Calculated properties

| Formula | Space group | Functional | Compression modulus [GPa] | lab value |
|---|---|---|---|---|
| Hf4Cu4Ge2Si2Bi3Sb | Fmm2, no. 42 | PET-OMat-S (machine-learned potential) | 89 | - |
| Cs5CuAs2 | R-3m, no. 166 | GGA-PBEsol | 17 | - |
| SrIr | Pnma, no. 62 | PET-OMat-S (machine-learned potential) | 57 | - |
| γ-germanium nitride | - | GGA-PBEsol | 235 | bulk modulus 296 GPa (γ) |
| K2HfH6 | P-62m, no. 189 | GGA-PBEsol | 39 | - |
| TiNbSb | I4mm, no. 107 | GGA-PBEsol | 152 | - |
| PtPd2In | P4/mmm | PET-OMat-S (machine-learned potential) | 156 | - |
| Y2ZnSi | C2/m | r²SCAN | 73 | - |
| CoNiInSb | P21, no. 4 | MACE-MPA-0 (machine-learned potential) | 109 | - |
| Pd2ZrSi2 | I4/mmm | r²SCAN | 173 | - |
| V4InC2Sb | P-6m2, no. 187 | PET-OMAD-S (machine-learned potential) | 151 | - |
| Mg5Zr3Ta | Imm2, no. 44 | PET-OMAD-S (machine-learned potential) | 56 | - |
| Au6Cu5In | P2/m, no. 10 | PET-OMat-S (machine-learned potential) | 126 | - |
| RuPb2 | I4/mcm, no. 140 | SevenNet-l3i5 (machine-learned potential) | 84 | - |
| Cs2AuCuSeS | P1 | PET-OMAD-S (machine-learned potential) | 16 | - |
| ScTiP | P4/nmm, no. 129 | PET-OMAD-S (machine-learned potential) | 120 | - |